Simulation summary

Q: What does PBEsol give for a neutral Bi-on-As antisite in bismuth arsenide (BiAs) (R3m) (32-atom simulation cell, As-rich chemical potentials)?
A: The E_f is 0.47 eV.

Task: estimate the revPBE+D3(BJ) result for a neutral Al-on-Sb antisite in ordered AlAs0.5Sb0.5 (R3m) (28-site supercell, all Δμ = 0 relative to the elemental phases) (remark: doubtful: it includes the strain energy of another functional's geometry).
Answer: E_f 2.75 eV

Task: estimate the r2SCAN result for a neutral vacancy on the Ce sublattice in rock-salt CeAs (32-atom simulation cell, As-rich chemical potentials) (remark: doubtful: it includes the strain energy of another functional's geometry).
Answer: E_f 1.69 eV

Q: What does PBEsol give for a neutral Cu interstitial in spinel ZnIn2O4 (Fd-3m) (28-atom cell, from the pure elements) (remark: doubtful: it includes the strain energy of another functional's geometry)?
A: The E_f is 2.08 eV.

Q: What does PBEsol give for a neutral K interstitial in K4Br3Cl (Im-3m) (32-atom cell, from the pure elements)?
A: The E_f is 2.72 eV.

Task: estimate the r2SCAN result for a neutral Te-on-In antisite in indium gallium telluride (In2GaTe3) (P-3m1) (24-site supercell, all Δμ = 0 relative to the elemental phases).
Answer: E_f 1.27 eV

Q: What does PBEsol give for a neutral vacancy on the As sublattice (site 2 of 5) in ordered Ga0.8Al0.2As (R3m) (30-site supercell, all Δμ = 0 relative to the elemental phases)?
A: The E_f is 3.15 eV.

Task: estimate the SevenNet-0 (machine-learned potential) result for a neutral Si-on-Ge antisite in ordered Ge1.5Si1.5N4 (R-3m) (28-site supercell, all Δμ = 0 relative to the elemental phases).
Answer: E_f -2.37 eV

Task: estimate the r²SCAN+D4 result for a neutral interstitial H atom in MgHgSeTe (R3m) (28-site supercell, all Δμ = 0 relative to the elemental phases) (remark: doubtful: it includes the strain energy of another functional's geometry).
Answer: E_f 1.50 eV

Task: estimate the PBEsol result for a neutral W vacancy (next to 8 Al and 2 Pt) in W2PtCuAl8 (P4/mmm) (24-atom cell, from the pure elements).
Answer: E_f 2.28 eV

Q: What does MACE-MPA-0 (machine-learned potential) give for a neutral vacancy on the Mg sublattice in rutile MgF2 (P4_2/mnm) ((001) biaxial strain ε = -2.4%, 24-atom cell, Mg-rich limit)?
A: The E_f is 12.58 eV.

Task: estimate the PET-OMAD-S (machine-learned potential) result for a neutral Se-on-Te antisite in PtSeTe (P3m1) (27-site supercell, all Δμ = 0 relative to the elemental phases).
Answer: E_f 0.00 eV

Task: estimate the PBE result for a neutral Hf vacancy in C14 HfAl2 (P63/mmc) (36-atom cell, Al-rich).
Answer: E_f 1.48 eV

Task: estimate the PET-OMat-S (machine-learned potential) result for a neutral vacancy on the Si sublattice in lithium silicide (Li15Si4) (I-43d) (38-atom simulation cell, Li-rich chemical potentials).
Answer: E_f 0.08 eV

Task: estimate the r2SCAN result for a neutral vacancy on the Te sublattice in CuBiOTe (P4/nmm) (32-site supercell, all Δμ = 0 relative to the elemental phases) (remark: doubtful: it includes the strain energy of another functional's geometry).
Answer: E_f 2.21 eV

Task: estimate the PBE result for a neutral vacancy on the O sublattice (site 1 of 4) in hafnium zirconium titanium oxide (HfZrTi2O8) (P2) (24-site supercell, all Δμ = 0 relative to the elemental phases) (remark: doubtful: it includes the strain energy of another functional's geometry).
Answer: E_f 5.71 eV

Task: estimate the rSCAN result for a neutral vacancy on the Nb sublattice in niobium tungsten molybdenum silicide (NbWMoSi6) (I4mm) (36-site supercell, all Δμ = 0 relative to the elemental phases) (remark: doubtful: it includes the strain energy of another functional's geometry).
Answer: E_f 4.79 eV

Task: estimate the PBE result for a neutral vacancy on the Y sublattice in Y2TeO6 (R-3) (36-site supercell, all Δμ = 0 relative to the elemental phases) (remark: doubtful: it includes the strain energy of another functional's geometry).
Answer: E_f 12.97 eV

Task: estimate the PBEsol result for a neutral vacancy on the Au sublattice in Au-Sn compound AuSn4 (C2/c) (30-atom simulation cell, Au-rich chemical potentials).
Answer: E_f 0.92 eV

Task: estimate the MACE-MPA-0 (machine-learned potential) result for a neutral native Si interstitial in IrNi7Ge2Si6 (Pm) (32-site supercell, all Δμ = 0 relative to the elemental phases).
Answer: E_f 2.54 eV

Q: What does PBEsol give for a neutral vacancy on the N sublattice (site 1 of 3) in Ga2Al2N3As (Pm) (32-site supercell, all Δμ = 0 relative to the elemental phases)?
A: The E_f is 2.80 eV.

Task: estimate the PET-OMAD-S (machine-learned potential) result for a neutral vacancy on the vanadium sublattice in titanium vanadium carbide (TiVC2) (R-3m) (28-site supercell, all Δμ = 0 relative to the elemental phases).
Answer: E_f 6.42 eV

Task: estimate the PET-OMat-S (machine-learned potential) result for a neutral vacancy on the Cr sublattice in chromium titanium sulfide (CrTiS4) (Cmmm) (24-site supercell, all Δμ = 0 relative to the elemental phases).
Answer: E_f 3.79 eV

Task: estimate the r²SCAN+rVV10 result for a neutral Ni-on-Pd antisite (site 3 of 3) in rubidium palladium nickel sulfide (Rb4Pd3Ni3S8) (C2) (36-site supercell, all Δμ = 0 relative to the elemental phases).
Answer: E_f -0.09 eV

Q: What does WC give for a neutral Si vacancy (site 1 of 2) in NiSi3P4 (I-42m) (32-atom cell, from the pure elements) (remark: doubtful: it includes the strain energy of another functional's geometry)?
A: The E_f is 2.17 eV.

Q: What does SevenNet-l3i5 (machine-learned potential) give for a neutral vacancy on the F sublattice in zhangpeishanite (BaFCl) (24-site supercell, all Δμ = 0 relative to the elemental phases)?
A: The E_f is 5.29 eV.

Q: What does PBE give for a neutral Te-on-Se antisite in W2SeTe3 (P3m1) (24-atom cell, from the pure elements) (remark: doubtful: it includes the strain energy of another functional's geometry)?
A: The E_f is 0.68 eV.

Task: estimate the LAK result for a neutral Sb-on-Ge antisite (site 1 of 2) in Ge2BiSb3Te8 (Pm) (28-site supercell, all Δμ = 0 relative to the elemental phases) (remark: doubtful: it includes the strain energy of another functional's geometry).
Answer: E_f 0.50 eV

Q: What does PBE give for a neutral vacancy on the O sublattice (site 2 of 6) in tungsten rhenium oxide (WReO6) (Cmmm) (24-site supercell, all Δμ = 0 relative to the elemental phases) (remark: doubtful: it includes the strain energy of another functional's geometry)?
A: The E_f is 4.20 eV.

Q: What does PBE give for a neutral vacancy on the Sn sublattice (site 1 of 2) in LiSbSn2O6 (R3) (30-site supercell, all Δμ = 0 relative to the elemental phases) (remark: doubtful)?
A: The E_f is 2.75 eV.

Q: What does PBEsol give for a neutral Ru vacancy in RuO2 (P42/mnm) (24-atom cell, Ru-rich)?
A: The E_f is 2.85 eV.

Q: What does PBEsol give for a neutral Si-on-Ge antisite (site 2 of 3) in Ge3Si5 (Pmm2) (32-atom cell, Ge-rich)?
A: The E_f is -0.04 eV.